## the aqueous conversion of [Ti(C2O4)(OH)3(H2O)]⁻ (distorted octahedral, singlet, ligand bound by 2 carboxyl O) to [TiO(C2O4)(OH)(H2O)]⁻ (square pyramidal, singlet, ligand bound by 2 carboxyl O), balanced by liquid water; ligand, in any protonation state: oxalate
LC-ωPBE-D3(BJ)/SMD//B3LYP-D4 with no outer waters results
remark: not checked against measurements
standard free energy change ΔG° at 25 °C: 3.4 kJ/mol

## (101) surface of α-cristobalite SiO2 with a single-silanol density of 4.9 nm⁻², O atom (in Cl3HMoO; bonded to H and Mo; accepting an H bond from O, donating an H bond to O) of the adsorbed product of the step O-MoCl4* + H2O → O-MoCl3(OH)* + HCl (earlier: MoCl5 binds at O-H and loses Cl as HCl), coverage 0.61 per nm²
HSE06 ΔSCF on r2SCAN+rVV10 geometries results
remark: not checked against measurements; the product may have lower forms
O 1s BE shift from O with 2 bonded H neighbors in H2O vapor: -2.08 eV